harmonic transition-state theory on r2SCAN+rVV10//rev-vdW-DF2 predicts that the reaction chd* → cyclo[CH2CHCHCHCHCH]* + H* on Ru(0001) precovered with 1.9 (MeCp) per nm² (1.59 nm² cell, chd: 1,3-cyclohexadiene) (remark: the same calculation in rev-vdW-DF2 missed its lab check on clean surfaces' barriers; any barrier to entering the layer is left out; may be too fast, as any rise to the separated fragments isn't counted) has a log10 of the unblocked reaction probability per gas-surface encounter at 300 °C (no blocking by the layer) of 0.0.
harmonic transition-state theory on r2SCAN+rVV10//rev-vdW-DF2 predicts that N2H4* → 2 NH2* on N(CH3)2-precovered Mo(110) (4.5 N(CH3)2/nm²) (surface cell area 1.12 nm²) (remark: the same calculation in rev-vdW-DF2 missed its lab check on clean surfaces' barriers; the barrier may be too high, as the path starts above the reactants' lowest state; the layer rearranges into a higher form than its reference, and a lower one may exist; any barrier to entering the layer is left out) has a log10 of the unblocked reaction probability per gas-surface encounter at 300 °C (no blocking by the layer) of -5.0.